Calculated properties

trigonal Hf2TiN3 in P-3m1, neutral N vacancy (next to 3 Hf and 3 Ti), 24-atom cell, from the pure elements by PBEsol -> defect formation energy 3.29 eV
triclinic Li3Mg2 in P-1, neutral Mg vacancy, 35-atom cell, Li-rich by PBE -> defect formation energy 0.63 eV
hexagonal Na2CdSn in P63/mmc, neutral Cd-on-Na antisite defect, 32-atom cell, from the pure elements by PBEsol (remark: doubtful) -> defect formation energy 0.89 eV
orthorhombic ordered AlTa0.25Nb0.75O4 in Immm, neutral Al vacancy (site 1 of 2), 24-atom cell, from the pure elements by r2SCAN -> defect formation energy 13.10 eV